formula; space group; system; method; remark; result
alpha-gallium mononitride; -; Fe-Mg pair (Fe_Ga–Mg_Ga), charge 0, spin 2, about Cs symmetry, nucleus: Fe with 4 N at 1.85 to 1.93 Å, part of the defect and with the most spin; r2SCAN on HSE06 geometries; -; N↑ − N↓ in the atom's Voronoi cell 3.493 electrons
Cl interface diffusion at the Rh(111) ∥ β-Si3N4(0001) CSL interface; -; 25:3 coincidence cell, rotation angle 30°, Si3N4 strained by 2% and 2%; GGA-PBEsol; "the same calculation in r2SCAN missed its lab check; an idealized interface"; "energy penalty for substitutional occupancy by Cl relative to its most stable state there 0.00 eV; energy of the Cl_Rh–V_Rh pair relative to the most stable Cl state there 0.08 eV; ΔE of the Cl interstitial or interstitialcy vs. the most stable Cl configuration there 0.43 eV"
N_O defect near the interface between amorphous Al2O3 and the amorphous InGaZn4O7 beneath it; -; at a depth of 2.2 Å in amorphous InGaZn4O7 from interface 1, 4-fold coordinated by Zn; HSE; one site in one model; "M_tot (spin) for charge state +1 2 μB; closest-neighbor bond length of the N atom, to Zn, charge state +1 2.013 Å; IAO partial charge on N (charge state +1) -0.89 e; largest local magnetic moment by Hirshfeld analysis, on N, charge state +1 1.40 μB"
elemental silicon (Si); Fd-3m; Si-site Ni at a perfect (undissociated) screw dislocation, Burgers vector 1/2⟨110⟩, line along ⟨110⟩, core structure: glide set, reconstructed with a double period, one defect per 15.4 Å of line; dielectric-dependent r2SCAN hybrid on r2SCAN geometries; the same calculation in r2SCAN missed its lab check; binding energy to the dislocation (positive = attractive) for a mid-gap Fermi level, charge state 0 at the core and -1 in the bulk 1.55 eV
the reaction Ni(tmeda)Cl* + Al(C2H5)3Cl* → Ni(tmeda)(C2H5)Cl* + Al(C2H5)2Cl* on Al-terminated NiAl(100); -; tmeda: tetramethylethylenediamine; harmonic transition-state theory on r2SCAN+rVV10//rev-vdW-DF2; "the same calculation in rev-vdW-DF2 missed its lab check on barriers; close to its periodic image, so may depend on the cell's size; a much lower path may exist; only an estimate, as no saddle converged; further bonds break past the saddle"; "base-10 logarithm of the per-site forward rate constant in s⁻¹ at 200 °C and unit coverages -18.1; base-10 logarithm of the per-site forward rate constant in s⁻¹ at 300 °C and unit coverages -13.1; base-10 logarithm of the per-site forward rate constant in s⁻¹ at 400 °C and unit coverages -9.5"
short-circuited W(110)/Hf0.5Zr0.5O2(001)/W(110) capacitor with a polar Pca2_1 film; -; single-domain ordered alloy 8 cation planes thick, atomically sharp interfaces, body-centered cubic tungsten strained to the film, polarization measured from cubic fluorite, top contact with 1/2 additional fluorine atoms per outermost cation; LDA on r2SCAN+rVV10 geometries; "not checked against measurements; such voltages were far off in lab checks, mostly with the wrong sign"; V_bi at D = 0 (top electron barrier minus bottom) -0.04 V
bare (110)-oriented tantalum surface; -; ordered monolayer of the phosphonic acid C11H23O3P (R-PO(OH)2 → RPO3H* + ½ H2, R = undec-10-enyl); BEEF-vdW on rev-vdW-DF2 geometries; this kind of calculation missed its lab check; most stable coverage by energy per molecule (among 3.72, 4.35 and 5.21) 4.35 molecules/nm²
adsorbed N(CH3)3 on Al/Ru-terminated RuAl(110); -; -; detailed balance with unit sticking on r2SCAN+rVV10//rev-vdW-DF2; "the same calculation in rev-vdW-DF2 missed its lab check on binding energies; the slab's lower magnetic state isn't used"; "log10 k_des(200 °C) in s⁻¹ 4.5; log10 k_des(300 °C) in s⁻¹ 6.6; log10 k_des(400 °C) in s⁻¹ 8.1"
hexagonal wurtzite AlN(0001) slab between the Ti-terminated (111) surfaces of two TiN electrodes shorted together; -; 8 cation planes thick, rock-salt TiN strained to fit the film, abrupt single-domain model, with 1/3 N removed for each outermost cation at its top interface, polarized toward the top interface; PBEsol on r2SCAN+rVV10 geometries; "not checked against measurements; includes any change in the interface's reconstruction"; energy change from the stoichiometric interface (relative to N2 at 0 K, uncorrected) 3.68 eV per N removed
Si on Hf's site near the interface of monoclinic HfO2(001) on amorphous SiO2; -; site bonded to 7 O atoms, 0.4 Å on the monoclinic HfO2 side of interface 2; r²SCAN; "one site in one model; includes a wider rearrangement of the stack; not converged with the cell's size; the same calculation in HSE06 missed its lab check"; E(0/-2) − E_v, m-HfO2 4.53 eV
W(110) with no preadsorbed species; -; "band of the skeletal bend at CH bonded to two C and Ru (the lower in wavenumber of 2 such; 2 modes per cell) at the reacting site after the step RuCp2 → Ru(C5H5)* + C5H5*, cell covering 1.1 square nanometres"; rev-vdW-DF2; "such values missed their lab check in r2SCAN+rVV10; the product may have lower forms"; intensity-weighted band center in the harmonic approximation 566 1/cm
Q³ α-cristobalite SiO2(101) surface (4.9 SiOH nm⁻²); -; "band of the O-H stretch of hydrogen-bonded OH bonded to Si (the highest in wavenumber of 4 such; one mode per cell) at the reacting site before the step Si-O-H* + HfCl4 → Si-O-HfCl3* + HCl (earlier: SiCl4 binds at O-H and loses Cl as HCl, then H2O replaces the grafted group's Cl with OH, releasing HCl (three times)), cell covering 1.6 square nanometres"; r2SCAN+rVV10; -; "mean bond distance of the stretching bonds 0.970 Å; Cartesian spring constant between the bonded atoms along the internuclear axis 45.8 eV/Å²; H-bond contact distance between H and O 2.02 Å"
Pt(111)-(2×2) with 0.25 ML of O in fcc sites; -; "surface Pt atom (bonded to H and 9 Pt; 1.1 Å below the adsorbate-free surface's top heavy atom) beside reacted pyridine (split into C5H4N (on O and Pt) and H (on Pt)), adsorbed at a surface density of 0.94 × 10¹⁴ per cm²"; r2SCAN ΔSCF on r2SCAN+rVV10 geometries; "its lab check passed, but had no case like this; other products may be lower"; "BE(Pt 4f7/2) relative to the Fermi edge with single-line experimental calibration 71.67 eV; ΔBE(Pt 4f7/2) vs. the substrate peak 0.61 eV; Pt 4f7/2 CLS in the initial-state approximation, relative to the substrate peak 0.19 eV; Pt 4f7/2 XPS shift due to final-state effects, measured from the substrate's own peak 0.42 eV"
substitutional H on an O site in amorphous indium tin oxide (In/Sn = 5/1); -; averaged across sites; r²SCAN; "a learned potential made the glass; not checked against measurements; in r2SCAN it would probably ionise first at some sites"; lowest single-hop barrier from metal-bound H to hydroxyl, charge state +1 1.15 eV
La-doped HfO2/SiO2/Si(001); -; "Hf atom (bonded to 5 O at 1.93 to 2.18 Å; 0.7 Å into the amorphous HfO2 from the SiO2/HfO2 interface nearest the channel's upper face) in a stack"; r2SCAN ΔSCF on HSE06 geometries; "atoms' shifts narrowly missed their lab check; one small model of the interface; a final state kept from drawing electrons into an empty level; the frozen core made Hf's shifts 21% too large in test molecules"; Hf 4f binding energy shift relative to the average inside the amorphous HfO2 0.19 eV
reaction of the In2O3 model cluster In(OH)2(H2O)-OIn(OH)2(H2O) with HF2⁻ and NH4⁺ in water that breaks the In–O bond; -; via initial addition of the incoming ligand to the metal, 1 M etchant as a preformed complex, 3 added explicit waters; ωB97M-V/SMD//B3LYP-D4; "this method missed its lab check; the metal has fewer neighbors than in many solids, so may react far more easily than its film; the metal may hold too few waters; ωB97M-V's barriers on metals are below measured ones; forms with a further bridge, which can be much lower, were left out"; "electronic part (gas phase) of the Gibbs activation barrier at 25 °C 56.7 kJ mol⁻¹; solvation contribution to the Gibbs free energy of activation (implicit solvent, 25 °C) 6.2 kJ mol⁻¹; zero-point component ΔE_ZPE of the Gibbs activation energy at 25 °C -1.2 kJ mol⁻¹; thermal enthalpy contribution to the Gibbs free energy of activation at 25 °C -2.4 kJ mol⁻¹; −TΔS contribution to ΔG‡ at 25 °C 3.4 kJ mol⁻¹"